DFT results

[r2SCAN+rVV10] amorphous SiO2-doped HfO2 (9 mol% SiO2) (remark: a learned potential made the glass): mass density (ρ) = 8.772 g/cm³, elastic modulus = 152 GPa, mean coordination of the cations = 6.12, average bond length = 2.075 Å, per-atom formation energy = -3.66 eV/atom
[r2SCAN+rVV10] amorphous SnO2-ZnO-Al2O3-Ga2O3 (molar ratio 43.2:33.3:12.3:11.1) (remark: a learned potential made the glass): mass density (ρ) = 5.535 g/cm³, elastic modulus = 125 GPa, mean coordination of the cations = 4.99, average bond length = 1.973 Å, per-atom formation energy = -2.04 eV/atom
[r2SCAN+rVV10] amorphous S71Sb24Ge5 (remark: a learned potential made the glass): mass density (ρ) = 3.411 g/cm³, elastic modulus = 18.0 GPa, average bond length = 2.366 Å, per-atom formation energy = -0.126 eV/atom
[r2SCAN+rVV10] amorphous HfO2-doped SnO2 (24 mol% HfO2) (remark: a learned potential made the glass): mass density (ρ) = 7.148 g/cm³, elastic modulus = 128 GPa, mean coordination of the cations = 6.01, average bond length = 2.077 Å, per-atom formation energy = -2.20 eV/atom
[r2SCAN+rVV10] amorphous Ga20Ge14Si12Se54 (remark: a learned potential made the glass): mass density (ρ) = 4.388 g/cm³, elastic modulus = 32.7 GPa, average coordination number = 3.10, average bond length = 2.432 Å, per-atom formation energy = -0.369 eV/atom
[r2SCAN+rVV10] amorphous Te42As29Ge16Si13 (remark: a learned potential made the glass): mass density (ρ) = 4.832 g/cm³, elastic modulus = 24.1 GPa, average coordination number = 2.88, average bond length = 2.549 Å, per-atom formation energy = 0.0576 eV/atom
[r2SCAN+rVV10] amorphous HfO2-ZrO2-Al2O3 (molar ratio 47.4:37:15.6) (remark: a learned potential made the glass): mass density (ρ) = 6.784 g/cm³, elastic modulus = 149 GPa, mean coordination of the cations = 6.00, average bond length = 2.052 Å, per-atom formation energy = -3.57 eV/atom
[DFT-r2SCAN] amorphous Co80Zr13Fe7 (remark: a learned potential made the glass): mass density (ρ) = 8.414 g/cm³, average coordination number = 12.6, average bond length = 2.604 Å, per-atom formation energy = -0.00957 eV/atom
[r2SCAN+rVV10] amorphous HfO2-TiO2-Al2O3 (molar ratio 55.7:35:9.3) (remark: a learned potential made the glass): mass density (ρ) = 6.919 g/cm³, elastic modulus = 139 GPa, mean coordination of the cations = 5.89, average bond length = 2.016 Å, per-atom formation energy = -3.50 eV/atom
[r2SCAN+rVV10] amorphous Ga48In28Sn24 oxide (remark: a learned potential made the glass): mass density (ρ) = 6.205 g/cm³, elastic modulus = 118 GPa, mean coordination of the cations = 5.22, average bond length = 2.023 Å, per-atom formation energy = -1.88 eV/atom
[r2SCAN+rVV10] amorphous La2O3-HfO2-Lu2O3-ZrO2 (molar ratio 36.5:35:9.5:19) (remark: a learned potential made the glass): mass density (ρ) = 7.143 g/cm³, elastic modulus = 99.1 GPa, mean coordination of the cations = 6.42, average bond length = 2.320 Å, per-atom formation energy = -3.73 eV/atom
[r2SCAN+rVV10] amorphous Sb45Te40Si15 (remark: a learned potential made the glass): mass density (ρ) = 5.455 g/cm³, elastic modulus = 25.3 GPa, average coordination number = 2.87, average bond length = 2.768 Å, per-atom formation energy = 0.0622 eV/atom
[r2SCAN+rVV10] amorphous SiO2-P2O5 (molar ratio 90.1:9.9) (remark: a learned potential made the glass): mass density (ρ) = 2.310 g/cm³, elastic modulus = 62.3 GPa, mean coordination of the cations = 4.03, average bond length = 1.609 Å, per-atom formation energy = -2.81 eV/atom
[a learned potential] amorphous S81Ga11Ge8: mass density (ρ) = 2.388 g/cm³, number density = 36.46 atoms/nm³, average coordination number = 2.42
[DFT-r2SCAN] amorphous Cu55B16Zr16Co13 (remark: a learned potential made the glass): mass density (ρ) = 7.929 g/cm³, average coordination number = 11.7, average bond length = 2.569 Å, per-atom formation energy = -0.0468 eV/atom
[r2SCAN+rVV10] amorphous Zr0.56Al0.44O0.82N0.64 (remark: a learned potential made the glass): mass density (ρ) = 4.631 g/cm³, elastic modulus = 147 GPa, mean coordination of the cations = 5.15, average bond length = 2.045 Å, per-atom formation energy = -2.55 eV/atom